Calculated properties

According to r2SCAN on HSE06 geometries, the F-F pair (F_O–F_O) in low quartz (SiO2) (charge +1, spin 1/2, about C1 symmetry, nucleus: F with 1 Si at 1.59 Å, part of the defect, 2.68 Å from the atom with the most spin) (remark: this charge is never the stable one; in a test radical the isotropic part was over 25% off the all-electron value) has a Fermi contact hyperfine constant for ¹⁹F of 518 MHz and an anisotropic ¹⁹F hyperfine constant b (A∥ = a + 2b) of 177 MHz. At the RPBE + a wind-force scattering model level, the vacancy-mediated jump of one Al solute atom into an adjacent vacant Mo site in Mo [Im-3m] (2.73 Å jump with fractional vector 0.5, 0.5, 0.5) (remark: the same calculation in r2SCAN missed its lab check; its sign is often wrong in transition metals) shows an electromigration wind-force coefficient K, Z*_wind × ρ, with j parallel to the jump vector (negative = force in the direction of electron flow) of 45 uOhm cm. At the transition-state theory on rev-vdW-DF2//r2SCAN+rVV10 level, the reaction SiMe2(NMe2)2 → C6H17N2Si* + H* (by C-H scission, with the H going to the surface's N; SiMe2(NMe2)2 = bis(dimethylamino)dimethylsilane) on bare TiN(100) slab (1.16 nm² cell, gas at 10 Pa) (remark: this method missed its lab check on sticking probabilities; the product can fall back, so it assumes a further step that takes 1 s; with estimated vibrations) shows a log10 of the net rate per site in s⁻¹ at 150 °C, ignoring competing reactions of -16.4, a log10 of the net rate per site in s⁻¹ at 250 °C, ignoring competing reactions of -16.3, a log10 of the net rate per site in s⁻¹ at 350 °C, ignoring competing reactions of -16.1 and a log10 of the net rate per site in s⁻¹ at 450 °C, ignoring competing reactions of -16.0. According to RPBE//rev-vdW-DF2, CH3CCH* dissociation to CH3CC* + H* on Si-terminated RhSi(011), a MnP-type structure indexed with b < a < c has a reaction barrier measured from the adsorbed reactant of 1.28 eV and an apparent activation energy relative to the gas-phase reactant of -0.02 eV. At the HSE06 level, interstitial Pt in alpha-Al2O3 [R-3c] (remark: this charge state isn't settled) shows a nearest-neighbour distance dNN of Pt (neighbour: O), charge +4 of 1.96 Å, a nearest-neighbour distance dNN of Pt (neighbour: O), charge +3 of 1.99 Å, a nearest-neighbour distance dNN of Pt (neighbour: O), charge +2 of 1.99 Å, a nearest-neighbour distance dNN of Pt (neighbour: O), charge +1 of 2.02 Å, a nearest-neighbour distance dNN of Pt (neighbour: O), charge 0 of 1.95 Å and a nearest-neighbour distance dNN of Pt (neighbour: Al), charge -2 of 2.23 Å. At the HSE06 level, S on N's site in YAl3N4 [Cm] (an ordered alloy, on the 2a site with 4 Al neighbours at a mean 2.02 Å) (remark: this method missed its lab check) shows a maximum stable charge state, q_max of 1 e and a lowest thermodynamically stable charge state of 0.00 e. At the RPBE//r2SCAN+rVV10 level, the reaction Si-H* + BCl3 → Si-BCl2* + HCl (ligand exchange on a hydrogen-ended surface) on Si(111), with one H on each top Si atom (1.15 nm² cell) (remark: not checked against measurements) shows a barrier height ΔE‡ referenced to the adsorbed reactant state of 2.06 eV, a ΔE‡ relative to separated reactants of 2.17 eV, an activation barrier for the reverse reaction, starting from the adsorbed products of 1.16 eV and an overall ΔE‡ including the desorption step (greatest rise from any state to any that follows it) of 2.17 eV. At the HSE06-D3(BJ)//r2SCAN+rVV10 with a CCSD(T) cluster correction level, the etch step (*C)3CH + H2O(g) → (*C)3C(OH) + H2(g) (H2O replacing H) on diamond(111), with one H on each top C atom (0.88 nm² cell) (remark: not checked against measurements) shows an adsorption energy E_ads prior to reaction, with negative values for exothermic adsorption of -0.10 eV, a reaction energy ΔE = E(separated products) − E(separated reactants) of 0.93 eV, a reaction energy before product desorption, relative to the separated reactants of 0.86 eV and a product desorption energy of 0.06 eV.